Simulation summary

formula, case, method, result
gaseous SnF3(OH), -, PBE0-D3(BJ), Sn-F distance (centre to ligand) 1.885 Å; Sn-O distance (centre to ligand) 1.922 Å; intrinsic atomic orbital charge on the central Sn 2.15 e; Bader charge on the central Sn 2.66 e
gaseous SnFBr2⁻, "singlet, anion of: dibromofluorotin", ωB97X-D3(BJ), Sn-F distance 1.986 Å; Sn-Br distance (center to ligand) 2.612 Å; Br-Sn-Br angle 97 degrees; Br-Sn-F angle 95 degrees
gaseous SnF(NH2)3⁺, "doublet, cation of: triamidofluorotin", ωB97X-D3(BJ), Sn-F distance 1.892 Å; shortest Sn-N distance (center to ligand) 1.953 Å; longest Sn-N distance (center to ligand) 2.214 Å; smallest F-Sn-N angle 88 degrees; largest F-Sn-N angle 116 degrees; smallest N-Sn-N angle 100 degrees
gaseous SnF(OH)⁻, "doublet, anion of: fluoro(hydroxo)tin", ωB97X-D3(BJ), Sn-F distance 2.040 Å; Sn-O distance 2.057 Å; F-Sn-O angle 90 degrees